With ωB97X-D3(BJ), we obtain for the activated complex of the insertion GeCl4(g) + SiHCl(g) → GeCl3SiHCl2(g) (singlet reaction channel) an absolute value of the imaginary frequency of 79 cm-1 and a sum of Hirshfeld atomic charges Σq over the fragment from reactant 1 of 0.04 e.
With DD-PBE0 on HSE06 geometries, we obtain for the (N_O + N_O) complex in hafnon (HfSiO4) (charge -1, spin 1/2, about C1 symmetry, nucleus: Hf with 7 O at 2.11 to 2.29 Å and 1 N at 2.14 Å, 2.14 Å from the atom with the most spin) (remark: this charge is never the stable one) a local spin population from Voronoi analysis of 0.001 electrons.
With binary-encounter-Bethe (BEB) theory on G0W0 levels//ωB97X-D3(BJ), we obtain for gaseous PtCl2 (name: platinum dichloride) (remark: not checked against measurements) a total cross section for ionization by electron impact at 100 eV of 12.4 Å², a total cross section for ionization by electron impact at 200 eV of 9.82 Å², a total cross section for ionization by electron impact at 500 eV of 5.77 Å² and a total cross section for ionization by electron impact at 1000 eV of 3.50 Å².
Calculations on a top Cd atom (originally bonded to 7 F) carrying 1 OCH3 (the surface has 1 F fewer) on CdF2(111) surface (simulation cell with a 1.50 nm² cross-section parallel to the surface) with r2SCAN+rVV10 (remark: a state may be metastable) yield a Bader charge q of the cadmium atom of 1.49 e, a total ligand charge by Bader partitioning of -0.63 e, a displacement of the Cd atom away from the surface of 0.00 Å, a smallest bond length linking the cadmium atom to the surface of 2.32 Å and a residual coordination number of the Cd atom to the surface of 6.
With HSE06 ΔSCF on r2SCAN+rVV10 geometries, we obtain for an O atom (bonded to N and Ga of the surface; accepting an H bond from N) of reacted atomic O (turned into H2NO (with NH2 from the slab, on Ga)) on GaN(10-10), with one NH2 on each top Ga and one H on each top N (coverage 1.01 per nm²) (remark: its lab check passed, but had no case like this; other products may be lower) an O 1s BE (vs. E_vac of the adsorbate-free surface, one-point calibration to experiment) of 535.74 eV.
Calculations on an O atom (bonded to 1 Ga and 2 Zn; 3.38 Å from the defect) at interstitial H (charge -1; as H on metal; nearest metals Zn at 1.6 Å, Zn at 1.7 Å, Zn at 2.5 Å, Zn at 3.0 Å and Ga at 3.0 Å) in Ga-Zn-O in the amorphous phase (Ga:Zn at. ratio 1:5) with LAK on r2SCAN geometries (remark: such values missed their lab check; a learned potential made the glass; usually not the lowest form at this charge; includes a lasting rearrangement of the glass) yield a NQCC C_Q for ¹⁷O of 3.91 MHz.
With G0W0@ωB97X-D3(BJ)//ωB97X-D3(BJ), we obtain for gaseous SnCl2(OH2) (name: aquadichlorotin) an electron binding energy of occupied level 1, numbered downward from the highest with degenerate levels taken together of 9.8 eV.
Calculations on OH⁻-mediated Ta–O bond scission in the Ta2O5 model cluster TaO(OH)2-OTaO(OH)2 in water (microsolvated with 1 extra H2O, 1 mol·L⁻¹ etchant, hydrolysis mechanism) with r2SCAN-D4/SMD//B3LYP-D4 (remark: this method missed its lab check; the metal has fewer neighbors than in many solids, so may react far more easily than its film; the metal may hold too few waters; with so few waters the barrier may be far off; ωB97M-V's barriers on metals are below measured ones; forms with a further bridge, which can be much lower, were left out) yield a Gibbs energy of activation at 25 °C taken as the largest increase from the reactants or any preceding minimum of 43.1 kJ mol⁻¹ and a log₁₀(k_TST/s⁻¹) per bond (25 °C, [etchant] = 1 M) of 5.2.
Calculations on the aqueous cleavage of the Si-O bond of Si(OH)2F-OSiH3 (a cluster model of SiO2) by HF2⁻ (6 further explicit waters, etchant at 1 mol/L, associative path) with B3LYP-D4/C-PCM (remark: this method missed its lab check) yield a G(top) − G(bottom) at 25 °C for the two points that set the ωB97M-V barrier of 31.2 kJ mol⁻¹.
With DFT (r2SCAN), we obtain for F migration by the interstitial mechanism in zinc-blende ZnSe (F-43m) (path: the lowest for long-range travel, charge -1) (remark: not checked against measurements) a lowest principal component of the activation elastic dipole tensor, transition state minus the orientation average of the ground state (positive if the crystal expands) of -4.1 eV, a middle eigenvalue of ΔP = P_saddle − ⟨P_ground state⟩, with ⟨ ⟩ the average over orientations (positive for lattice expansion) of -2.4 eV and a ΔP_max, largest principal elastic dipole of the transition state after subtracting the orientation-averaged ground-state dipole (positive for dilatation of the crystal) of 4.7 eV.
With transition-state theory on r2SCAN+rVV10, we obtain for the etch step (*O)3SiF + HF(g) + H2O(g) → (*O)2SiF2 + *OH + H2O(g) (HF breaking the Si-O back bond, with H2O as the proton's relay; once the site has reacted with 1 HF) on bare α-quartz SiO2(0001) closed by siloxane bridges (computational cell spanning 1.44 nm² in the surface plane) (remark: this method missed its lab check on barriers; the products lie above the transition state) a log10 of the rate constant in s⁻¹ for reaction from the adsorbed state at 25 °C of 1.5, a log10 of the rate constant in s⁻¹ for reaction from the adsorbed state at 250 °C of 5.6 and a log10 of the rate constant in s⁻¹ for reaction from the adsorbed state at 600 °C of 7.7.
With RPBE//r2SCAN+rVV10, we obtain for the reaction Ga-N-H* + Ti(NMe2)4 → Ga-N-Ti(NMe2)3* + HNMe2 (next cycle's ligand exchange; following N-H* + GaMe3 → N-GaMe2* + CH4 and then N-GaMe2* + NH3 → N-GaMe(NH2)* + CH4 and then N-GaMe(NH2)* + NH3 → N-Ga(NH2)2* + CH4; the grafted Ga is bonded to one N and one NH2 of the surface) on β-Si3N4(0001) with 6.0 NH2 and 6.0 NH per nm² (1.50 nm² cell) (remark: not checked against measurements) a reactant adsorption energy (negative if bound) of 0.94 eV, a reaction energy after byproduct desorption, relative to the separated reactants of 0.47 eV, an overall reaction energy at the most favourable site found (isolated reactants → isolated products) of 0.29 eV, a ΔE_rxn from separated reactants to products still adsorbed on the surface of 1.07 eV and a desorption energy of the gas-phase product of -0.60 eV.
With hybrid DFT (HSE06), we obtain for the point defect Pd_Zr in monoclinic ZrO2 (#14) (net spin moment: 1 μB for charge -1, 0 μB for charge -2, metastable defect configuration for charge -2) (remark: a lower electronic state was found; the host also self-traps holes; such values missed their lab check) a PL band width W(0 K) for hole capture by the -2 state of 0.52 eV.
Calculations on an In atom (bonded to 5 O and 1 H; to 6 O without the defect; 2.01 Å from the defect) at an O vacancy holding one H (charge -1; as H on metal; the missing O was bonded to 3 In and 1 Ga; nearest metals Ga at 1.7 Å, In at 2.0 Å, In at 2.4 Å, In at 2.7 Å and In at 2.9 Å) in amorphous In-Ga oxide (In:Ga = 1:1) with HSE06 on r2SCAN geometries (remark: such values missed their lab check, which had only other elements; a learned potential made the glass; the structure isn't a minimum in HSE06; it may ionize in a larger cell; metals trap two of the electrons, and in HSE06 such forms are almost never as stable as charge +1) yield a nuclear quadrupole interaction constant C_Q(¹¹⁵In) of 121 MHz.
Calculations on the (V_N + C_B) complex in h-BN (at the measured lattice, charge 0, atom: B with 2 N at 1.46 to 1.53 Å and 1 B at 1.99 Å, 1.3 Å from the defect) with DFT (r2SCAN) (remark: the vacancy's electrons may be shared out unevenly) yield a ground-state Bader charge of B of 1.47 e and a change in B Bader charge relative to the perfect crystal of -0.75 e.
Calculations on the (H_i + Ba_Hf) complex in m-HfO2 (spin state with total moment 0 μB for defect charge +1 and 1 μB for defect charge 0) with DFT (r2SCAN) (remark: one charge is never the lowest (negative U); such energies were too low in their lab check) yield a vertical emission energy for radiative electron capture at charge state +1 of 0.37 eV.
Calculations on polar orthorhombic (Pca21) Hf0.5Zr0.5O2 with La on 12.5% of the cation sites and W on 6.25% of the cation sites (stress-free, single Hf13Zr13La4W2O64 special quasirandom structure, lowest-barrier path found without constraints for polarization reversal in 32 formula units) with HSE06 on r2SCAN+rVV10 geometries (remark: not checked against measurements; the path passes a structure below both polar states) yield an energy barrier for polarization reversal of 2.0 meV per formula unit.
Calculations on intact adsorbed N2H4 on clean Ge(100)-p(2×2) surface with asymmetric dimers (surface coverage 0.78 nm⁻²) with r2SCAN on r2SCAN+rVV10 geometries yield an E_vac(with adsorbate) − E_vac(without adsorbate) of -0.46 eV.
Calculations on an ordered monolayer of the silanetriol C4H12O3Si (O-H* + R-Si(OH)3 → O-Si(OH)2R* + H2O, R = butyl) on Si(111), with one OH on each top Si atom (grafting density 3.91 molecules/nm², 2 per simulation cell) with r2SCAN+rVV10 on rev-vdW-DF2 geometries (remark: not checked against measurements; the silanes aren't cross-linked) yield a ΔE_rxn per molecule (vs uncoated surface + gas, negative if favourable) of -1.16 eV.
Calculations on polar orthorhombic (Pca21) Hf0.5Zr0.5O2 with Al on 12.5% of the cation sites and Mo on 6.25% of the cation sites (unstressed, one Hf13Zr13Al4Mo2O64 SQS, uniform polarization inversion, SA-type oxygen displacement across the cation planes, Pbcm structure on the path) with DFT (PBEsol) (remark: not checked against measurements) yield an energy barrier for polarization reversal of 157.5 meV per formula unit, an E_reversed − E_initial (dopants fixed in place) of 2.5 meV per formula unit and a spontaneous polarisation along c, taken as half the switched charge of 81.6 μC/cm2.
With PBE0-D3(BJ)/SMD//B3LYP-D4, we obtain for the combined attack of H3PO4 and H3O⁺ on a Si(OH)F2-OSiH3 cluster representing SiO2 with Si–O bond rupture in aqueous medium (microsolvated by 3 additional H2O, c(preassociated etchant) = 1 mol/L, associative path) (remark: this method missed its lab check; the change with temperature is unreliable) a log10(k_Eyring/s⁻¹) per bond at 80 °C with 1 mol/L pre-associated etchant of 1.8 and a log10(k_Eyring/s⁻¹) per bond at 160 °C with 1 mol/L pre-associated etchant of 1.9.
With optB88-vdW//rev-vdW-DF2, we obtain for the reaction MoH2Cp2* + O* → MoH2(cyclo[CCHCHCHCH])(Cp)* + OH* on Mo(110) (remark: the same calculation in rev-vdW-DF2 missed its lab check; an adsorbate's ring lies on the surface, and has nearly left its metal) an activation barrier from reactants adsorbed at infinite separation of 1.55 eV.
Calculations on S on O's site next to a vacancy of Ga in β-Ga2O3 (C2/m) (charge 0, spin 1/2, on the Ga site with 4 O at a mean 1.84 Å and the O site with 3 Ga at a mean 1.87 Å, about C1 symmetry) with r2SCAN on HSE06 geometries (remark: a lower, rearranged state exists) yield a total spin population on the Ga atoms of 0.03 electrons, a total spin population on the O atoms of 0.43 electrons and a total spin population on the S atoms of 0.53 electrons.
With LAK ΔSCF on r2SCAN geometries, we obtain for an O atom (neighbours Zn at 1.93 Å (which has 4 O), Zn at 1.97 Å (4 O), Zn at 2.14 Å (5 O), Zn at 2.24 Å (4 O); 2.74 Å from the defect) at interstitial H (charge -1; as H on metal; nearest metals Zn at 1.6 Å, Zn at 1.7 Å, Zn at 2.3 Å, Zn at 2.5 Å and Ga at 2.9 Å) in Ga-Zn-O in the amorphous phase (Ga:Zn at. ratio 1:2) (remark: not checked against measurements; a learned potential made the glass; usually not the lowest form at this charge; without the cell's charged background, about 0.2 eV higher per unit of positive charge) a XPS chemical shift ΔEb of the O 1s level relative to its mean in the defect-free film of -1.04 eV.
Calculations on interstitial Pt diffusion in cubic Sc2O3 (#206) (path: the lowest for long-range travel, charge +2) with DFT (r2SCAN) (remark: a rival form or path lies close; not checked against measurements) yield a migration energy Em at ΔV/V0 = -1.5% (hydrostatic) of 1.448 eV, a migration energy Em at ΔV/V0 = +1.5% (hydrostatic) of 1.246 eV, an Em at -2% biaxial (001) in-plane strain, most favourable orientation of 1.884 eV, an Em at +2% biaxial (001) in-plane strain, most favourable orientation of 1.335 eV, a minimum hopping barrier among orientations at ε = -1% under uniaxial stress σ ∥ [110] of 1.392 eV and a minimum hopping barrier among orientations at ε = +1% under uniaxial stress σ ∥ [110] of 1.317 eV.
Calculations on the point defect Pd_Bi in α-Bi2Te3 (using elemental reference phases for the atomic chemical potentials) with r2SCAN+rVV10 with HSE06 band edges (remark: not checked against measurements) yield a midgap formation energy of 0.99 eV and a most stable charge state with the Fermi level at midgap of 0.00 e.
With optB88-vdW//rev-vdW-DF2, we obtain for the reaction Ir(cyclo[CCH2CH2CHCHCH2CH2CH])(MeCp)* → Ir(MeCp)* + cyclo[CCH2CH2CHCHCH2CH2CH]* on Ir(111) precovered with 3.7 N per nm² (1.61 nm² of surface per periodic cell) (remark: this method puts whole depositions too far uphill; an adsorbate's ring lies on the surface, and has nearly left its metal) a reaction energy at infinite separation of the adsorbed species of -0.27 eV.
Calculations on a free-standing (-111) film of 6 cation layers cut from monoclinic (P21/c) HfO2 (with 2 H2O taken up on each face, doped with 1 La for Hf and 1 interstitial H per 44 Å² cell, dopants in the second cation layer) with PBEsol on r2SCAN+rVV10 geometries (remark: not checked against measurements; sensitive to the arrangement of H) yield a change in the vacuum level difference across the slab relative to the undoped slab (surface closer to the dopants minus surface farther away) of -0.25 eV.
With DFT (r2SCAN), we obtain for the (V_Si + Mg_Si) complex in 4H-SiC (on two quasi-cubic Si lattice sites, total spin moment 1 μB in the -1 charge state and 2 μB in the -2 charge state, a metastable rather than ground state in the -2 charge state) (remark: the same atoms are lower as another defect; may be a broken-symmetry spin state; the spin is unsure; the pair isn't bound at some charges; such values missed their lab check) a Franck–Condon relaxation energy in charge state -1 after a vertical transition from charge state -2 of 0.33 eV and a Franck–Condon relaxation energy in charge state -2 after a vertical transition from charge state -1 of 0.57 eV.
Calculations on Ta/N co-doped BaTiO3 perovskite (1 Ta replacing Ti and 1 N replacing O per 8 f.u.) (lowest-energy configuration in the search, zero-stress geometry, symmetry Cm) with r2SCAN+rVV10 (remark: not checked against measurements) yield a proportion of the valence band edge derived from oxygen states of 0.54, a proportion of the valence band edge derived from nitrogen states of 0.36, a proportion of the valence band edge derived from tantalum states of 0.06, a fractional contribution of titanium to the conduction band edge of 0.80, a fractional contribution of tantalum to the conduction band edge of 0.12 and a fractional contribution of oxygen to the conduction band edge of 0.07.
Calculations on H interstitial in amorphous In-Al-Zn-O (In:Al:Zn = 3:1:2) with HISS (remark: a learned potential made the glass; not checked against measurements) yield a standard deviation over sites of the (+1/-1) transition level (only hydride configurations counted for charge -1) of 0.24 eV.
Calculations on F on O's site next to interstitial H in wurtzite BeO (P63mc) (charge 0, Cs symmetry, local vibrational mode: the 2nd highest of 3, a bend or wag of H across its bonds to Be and Be) with DFT (r2SCAN) yield a kinetic energy distribution (KED) fraction for the H atom in the defect of 0.90, a kinetic energy distribution (KED) fraction for the F atom in the defect of 0.05 and a tilt of the defect H atom's oscillation direction away from the c-axis of 62 degrees.